Calculated properties

rubidium beryllium scandium selenide (RbBeScSe$_{3}$) (P2$_{1}$/m) by r2SCAN+rVV10 shifted to the HSE06 gap => principal index of refraction at λ = 589 nm with vibration direction 29° from c 2.30, 589 nm refractive index along an indicatrix axis inclined at 51° to a 2.52, n (E ∥ b, λ = 589 nm) 2.56
pyrochlore Zr$_{2}$Pu$_{2}$O$_{7}$ by r²SCAN => cell volume per atom 13.8 Å3/atom
HgSr$_{2}$AsP (Cmc2$_{1}$) by r2SCAN+rVV10 => a-axis hole effective mass 0.18 m_0, m$_{h}$* (∥ b) 0.88 m_0, m$_{h}$* (∥ c) 1.3 m_0
rubidium sodium calcium chloride (RbNaCaCl$_{4}$) (Imma) by r2SCAN+rVV10 shifted to the HSE06 gap => n$_{a}$(589 nm) 1.58, n (E ∥ b, λ = 589 nm) 1.57, c-axis refractive index at 589 nm 1.59
dhcp Pd by r²SCAN => volume-normalized absorption cross section of a small nanosphere in water (400–700 nm) 14 μm²/μm³, volume-normalized absorption cross section of a small nanosphere in water (700–1350 nm) 3.1 μm²/μm³
Hf-Ni-Cu compound Hf$_{2}$Ni$_{2}$Cu (Immm) by r²SCAN => incompressibility 166 GPa
strontium indium tin bromide (SrIn$_{2}$SnBr$_{6}$) (R3) by r2SCAN+rVV10 => shortest Sn–Br bond length 2.91 Å, shortest Sr–Br bond length 3.02 Å, shortest In–Br bond length 3.22 Å
Zr-Ti-Fe compound ZrTi$_{5}$Fe$_{6}$ (Cmmm) by r²SCAN => N(E$_{F}$) 0.19 per eV per atom
strontium magnesium phosphide (Sr$_{3}$Mg$_{2}$P$_{4}$) (C2/m) by r²SCAN => shortest P–P bond length 2.27 Å, shortest Mg–P bond length 2.56 Å, shortest Sr–P bond length 3.08 Å
TiOs3Be8 (P3m1) by r²SCAN => imaginary dielectric function ε$_{2}$ (interband only) at 3 eV 21, imaginary dielectric function ε$_{2}$ (interband only) at 5 eV 8.9
ScFeNiSi2 (I-4m2) by r²SCAN => average Bader volume of Sc 11.0 Å3, average Bader volume of Fe 13.5 Å3, average Bader volume of Ni 13.9 Å3, average Bader volume of Si 15.6 Å3
sodium manganese chloride (Na$_{3}$Mn$_{2}$Cl$_{8}$) (C2/m) by r2SCAN+U+rVV10 => N(E$_{F}$) 0.53 per eV per atom
calcium zinc germanide (Ca$_{6}$Zn$_{5}$Ge) (Cmmm) by r²SCAN => average Bader volume of Ca 15.2 Å3, average Bader volume of Zn 32.1 Å3, average Bader volume of Ge 38.5 Å3
LaMg2AuGe (I4mm) by r²SCAN => average Bader volume of La 24.1 Å3, average Bader volume of Mg 7.2 Å3, average Bader volume of Au 40.2 Å3, average Bader volume of Ge 34.8 Å3
GaAgAt$_{4}$ (I-4) by r2SCAN+rVV10 => V$_{zz}$ at the Ag nucleus 1.14 ×10²¹ V/m², EFG asymmetry (Ag) 0.00, V$_{zz}$ at the Ga nucleus 0.86 ×10²¹ V/m², EFG asymmetry (Ga) 0.00, abs(C$_{Q}$) for Ga 3.57 MHz, highest-frequency Ga NQR line 1.78 MHz
barium strontium manganese sulfide (BaSr$_{2}$MnS$_{4}$) (Cmcm) by r2SCAN+rVV10 shifted to the HSE06 gap => long-wavelength index of refraction 2.14, optical dielectric constant 4.60, optical constant n at 589 nm 2.24, long-wavelength birefringence 0.029, birefringence at 589 nm 0.034, ν$_{d}$ 16